Computed values

* bare Cu(111), reaction C6H6N* + NH3 → aniline + NH2* at a full inhibitor layer of aniline (bound by aniline → C6H6N* + ½ H2; 5.4 per nm²), 1.48 nm² cell, gas at 10 Pa: transition-state theory on rev-vdW-DF2//r2SCAN+rVV10 (remark: r2SCAN+rVV10 missed its lab check on layers' densities and losses; the loss may only thin the layer; the reference surface relaxed to a lower form) lg(r_net / s⁻¹) per site, competing pathways excluded, T = 150 °C -6.3, lg(r_net / s⁻¹) per site, competing pathways excluded, T = 250 °C -4.8, lg(r_net / s⁻¹) per site, competing pathways excluded, T = 350 °C -3.7, lg(r_net / s⁻¹) per site, competing pathways excluded, T = 450 °C -3.0
* Si₂CN₄ (space group Aea2, #41), As on the C site: hybrid DFT (HSE06) (remark: a lower state may be missing; this method missed its lab check on levels) zero-phonon line for electron capture in charge state 0 3.87 eV, reorganization energy for electron capture by the q = 0 defect 0.75 eV, average vibrational quantum for electron capture by a centre of charge 0 95 meV, lower bound on the Huang–Rhys factor S for electron capture in charge state 0 7.9, classical electron capture barrier for charge state 0 3.22 eV, emission maximum assuming radiative electron capture by a center of charge 0 3.12 eV
* gas-phase reaction Al(N(CH3)2)2(EtCp) → Al(cyclo[C(CH2CH2)CHCHCHCH])(N(CH3)2) + HN(CH3)2: r2SCAN+rVV10//PBE0-D3(BJ) (remark: not checked against measurements) ΔH_298K of reaction 141.9 kJ mol⁻¹
* inward diffusion of H at the Si-terminated MnP-type RhSi(011) surface, axes b < a < c, 1.3 H atoms/nm², from its most stable site up to 2.15 Å deep to that 2.15 to 4.3 Å deep: r2SCAN+rVV10 on rescaled rev-vdW-DF2 geometries (remark: not checked against measurements) overall barrier height excluding zero-point energy 0.47 eV
* La-substituted polar orthorhombic Hf₀.₅Zr₀.₅O₂ with La on 12.5% of cation sites and 3.12% of the O sites vacant to compensate it, stress-free, one quasi-random Hf14Zr14La4O62 cell, single domain, axis 1 the long one and 3 along the polarization as counted from fluorite: r2SCAN+rVV10 (remark: not checked against measurements; functionals disagree widely) 33 component of the piezoelectric stress tensor e -0.08 C m⁻²
* diamond cubic Si (space group Fd-3m), C on Si's site next to interstitial N, charge 0, spin 1/2, about C1 symmetry, nucleus: Si with 4 Si at 2.36 to 2.45 Å, 3.37 Å from the atom with the most spin: PBEsol on HSE06 geometries (remark: the isotropic part lacks core polarization) isotropic HFCC of ²⁹Si -61.6 MHz, anisotropic HF interaction constant b for ²⁹Si (defined by A∥ = a + 2b) 1.40 MHz
* Ru(0001) (clean surface), reaction RuCpEt(CO)2 → Ru(C5H5)Et(CO)* + CO* (RuCpEt(CO)2 = dicarbonyl(cyclopentadienyl)(ethyl)ruthenium) at a full inhibitor layer of acetic acid (bound by AcOH → C2H3O2* + ½ H2; 7.6 per nm²), 1.57 nm² cell, gas at 10 Pa: transition-state theory on optB88-vdW//r2SCAN+rVV10 (remark: not checked against measurements; a surface atom is drawn up, over an unknown barrier; from a constrained structure, not a true saddle; the final products' energy is unknown; the top may be a constrained point on the way into the layer; with estimated vibrations) lg(r_net / s⁻¹) per site, competing pathways excluded, T = 150 °C -53.5, lg(r_net / s⁻¹) per site, competing pathways excluded, T = 250 °C -43.9, lg(r_net / s⁻¹) per site, competing pathways excluded, T = 350 °C -37.3
* antiparallel bilayer HfSe₂ with AbC AcB stacking, sites lettered from the bottom, anions in capitals: r2SCAN+rVV10 d_int (distance between the layers' facing atomic planes) 3.199 Å, wavenumber of the rigid-layer shear mode 11.6 cm^-1, ω_LBM (rigid layers) 26.2 cm^-1